clean Ir(111), band of the skeletal bend at CH bonded to two C, Ir and Pt (mixed with the skeletal bend at CH bonded to two C and Pt; the lower in wavenumber of 2 such; one mode per cell) at the reacting site after the step Pt(MeCp)Me3 → C9H15Pt* + H* (Pt(MeCp)Me3 dissociates at a C-H bond of the ring's methyl), 1.0 nm² cell by r2SCAN+rVV10 (remark: the product may have lower forms) -> share of the named motion in the band 41 %
non-crystalline In-Zn oxide of metal composition In:Zn = 2:1, O atom (bonded to 3 In and 1 Zn; 1.65 Å from the defect) at interstitial H (charge -1; as a hydroxyl; nearest metals In at 2.4 Å, In at 2.5 Å, Zn at 2.6 Å, In at 2.7 Å and In at 2.8 Å) by r²SCAN (remark: not checked against measurements; a learned potential made the glass; it may ionize in a larger cell; metals trap two of the electrons, and in HSE06 such forms are almost never as stable as charge +1; includes a lasting rearrangement of the glass; without the cell's charged background, about 0.2 eV higher per unit of positive charge; with the core hole its sign may differ) -> initial-state O 1s binding-energy shift (relative to its element's mean in the defect-free film) 0.01 eV, initial-state O 1s binding-energy shift (relative to the same atom without the defect) 0.05 eV
Ta(110) with 4.9 Cl per nm² on its terrace, etch step *TaO + *Cl → TaOCl(g) (the Ta is an adatom, and takes Cl from the terrace), 1.23 nm² cell by rev-vdW-DF2//r2SCAN+rVV10 (remark: not checked against measurements; its electronic state is in doubt; other bonds change too; the open-shell product is less sure) -> reaction energy (to the separated products) 5.32 eV, desorption energy of the gaseous product 5.39 eV, desorption energy of the gaseous product (from its lowest adsorbed form found) 5.55 eV
aqueous equilibrium [Ce(C2O4)2(H2O)4]⁻ + C2O4²⁻ ⇌ [Ce(C2O4)3(H2O)2]³⁻ + 2 H2O, ligand, in any protonation state: oxalate by LC-ωPBE-D3(BJ)/SMD//B3LYP-D4 with no outer waters (remark: the same calculation in ωB97M-V/SMD missed its lab check; the method's mean absolute error on like measurements is 10.4 log units) -> log10 of the binding constant at 25 °C 8.2